{"compound": "aqueous cleavage of the Si-O bond of Si(OH)2-O in the ring Si(OH)2O(Si(OH)2O)2 (a cluster model of strained SiO2) by HF2⁻", "system": "3 further explicit waters, etchant at 1 mol/L, associative path", "method": "PBE0-D3(BJ)/SMD//B3LYP-D4", "remark": "this method missed its lab check", "free energy ΔG of the reaction intermediate referenced to infinitely separated reactants (adduct, 25 °C) [kJ/mol]": 13.2}